First-principles data

crystal; symmetry; method; result; experiment
orthorhombic Ac5KTe6S6; Pmm2; r²SCAN+rVV10; "transparency bandwidth above the lowest plasmon energy 0.00 eV; spectral bandwidth of optical hyperbolicity 2.16 eV; C*ab 48; CIE L* 78; a* -1; CIE b* 48"; -
trigonal Zn2MgN2; P-3m1; r2SCAN meta-GGA; enthalpy of formation -0.3 eV atom⁻¹; -
rhombohedral Os3ReSi3P; R3; r2SCAN meta-GGA; V/N 14 Å^3/atom; -
NaCl-type cadmium monosulfide; -; r2SCAN meta-GGA; "theoretical density 5.92 g/cm3; ΔE vs. competing phases 80 meV/atom; E_coh per atom 2.74 eV atom⁻¹"; "CdS (phase not stated): cohesive energy = 132 kcal/mol (four-coordinate structure); CdS (wurtzite, zincblende): density = 4.82 g/cm³ (300 K)"
monoclinic bismuth(I) chloride; C2/m; r²SCAN+rVV10; enthalpy of formation -0.8 eV atom⁻¹; BiCl (phase not stated): formation enthalpy = -131 kJ/mol (298 K)
cubic ZnBa; Pm-3m; r2SCAN meta-GGA; V/N 34 Å^3/atom; -
cubic CuRuZr2; Fm-3m; linear response in PBEsol; EPC constant λ 0.72; -
triclinic PdSe6Br2; P-1; r2SCAN meta-GGA; computed Kane energy at the minimum direct band gap 0.00 eV; -